Computed values

Crystal; Space group; Case; Method; Result
Ga1 O4 V1; I4₁/a, no. 88; -; PBEsol; mean electron effective mass 1.77 electron masses
Au3 Cu7; C2/m, no. 12; +1.2% [100] uniaxial strain; PBEsol; volume 13.2 Å³ per atom
H3PO4; Cm; at 4 GPa; LDA; calculated band gap 5.91 eV
Al5 As4 In1 P2; P3m1, no. 156; (0001) biaxial strain, ε = -0.5%; PBEsol; "hole mass (harmonic mean over directions) 0.264 m_e; median energy of the optical transitions 4.264 eV; energy relative to the unstrained cell 0.586 meV/atom; mean in-plane stress, positive in tension -0.801 GPa"
S1 Se3; P1, no. 1; -; r2SCAN+D3(BJ); volume 28.3 Å³ per atom
Tl2InBi3; P4/mmm; -; r2SCAN+D4; volume 30.8 Å³ per atom
C₄H₁₂Br₄CuN₂; C2/c, no. 15; under 3 GPa; rVV10; lowest optical phonon at the zone centre (negative if imaginary) 35.91 cm⁻¹
Li2 Sb4 Sr3 Zn2; P3̄m1, no. 164; -; SOGGA; volume 26.5 Å³ per atom